[r2SCAN+U] ZnCoF6 (R-3, rhombohedral): root-mean-square displacement of Zn along one axis at 0 K = 0.043 angstrom, root-mean-square displacement of Co along one axis at 0 K = 0.037 angstrom, root-mean-square displacement of F along one axis at 0 K = 0.062 angstrom
[r2SCAN meta-GGA] Ba12Cl5F19 (P-62m, hexagonal): root-mean-square displacement of Ba along one axis at 0 K = 0.038 angstrom, root-mean-square displacement of Cl along one axis at 0 K = 0.062 angstrom, root-mean-square displacement of F along one axis at 0 K = 0.070 angstrom
[r2SCAN+rVV10] Na3GeTe3 (P21/c): root-mean-square displacement of Na along one axis at 0 K = 0.087 angstrom, root-mean-square displacement of Ge along one axis at 0 K = 0.044 angstrom, root-mean-square displacement of Te along one axis at 0 K = 0.049 angstrom
[r2SCAN meta-GGA] CsCaP3O9 (Pnma, orthorhombic): root-mean-square displacement of Cs along one axis at 0 K = 0.049 angstrom, root-mean-square displacement of Ca along one axis at 0 K = 0.048 angstrom, root-mean-square displacement of P along one axis at 0 K = 0.046 angstrom, root-mean-square displacement of O along one axis at 0 K = 0.067 angstrom
[r2SCAN+rVV10] CH4N3Rb (rubidium guanidinate) (Pnma, orthorhombic): root-mean-square displacement of Rb along one axis at 0 K = 0.054 angstrom, root-mean-square displacement of C along one axis at 0 K = 0.060 angstrom, root-mean-square displacement of N along one axis at 0 K = 0.075 angstrom, root-mean-square displacement of H along one axis at 0 K = 0.134 angstrom
[r2SCAN meta-GGA] CuMg2GaSe4 (I-42m): root-mean-square displacement of Cu along one axis at 0 K = 0.056 angstrom, root-mean-square displacement of Mg along one axis at 0 K = 0.060 angstrom, root-mean-square displacement of Ga along one axis at 0 K = 0.045 angstrom, root-mean-square displacement of Se along one axis at 0 K = 0.044 angstrom
[r2SCAN meta-GGA] CaY2O4 (Fd-3m, cubic): root-mean-square displacement of Ca along one axis at 0 K = 0.047 angstrom, root-mean-square displacement of Y along one axis at 0 K = 0.035 angstrom, root-mean-square displacement of O along one axis at 0 K = 0.056 angstrom
[r2SCAN+rVV10] InTe (indium monotelluride) (P-6m2, hexagonal): root-mean-square displacement of In along one axis at 0 K = 0.046 angstrom, root-mean-square displacement of Te along one axis at 0 K = 0.044 angstrom